formula & symmetry & method & atomic volume [A^3/atom] \\
\hline
Au$_4$Ge & Cmmm & DFT-r2SCAN & 19 \\
CsFeUN$_3$ & P2$_1$/m & DFT-r2SCAN & 19 \\
CaGa$_2$Al & Pnma & DFT-r2SCAN & 21 \\
RbNa$_2$MnBr$_6$ & P1 & r2SCAN+U+rVV10 & 31 \\